HfZrSe4 (space group R-3m), (11-20) surface, 7.5 Å film by PBE (remark: doubtful) => density of states within about 0.2 eV of the Fermi energy 0.278 states/eV per atom
(100) InAlO3 surface (space group C2/m), 12.8 Å thick by PBE => surface energy 0.38 J m⁻²
HfTa3WC5 (space group Imm2) by PET-MAD-S 1.6 (machine-learned potential) => ΔHf -0.63 eV per atom
(0001) alpha-Al2O3 surface, 4.4 Å thick by PBEsol+D3(BJ) => CBM depth below vacuum 2.23 eV; vs lab value: Al2O3 (phase not stated): electron affinity 1.35 eV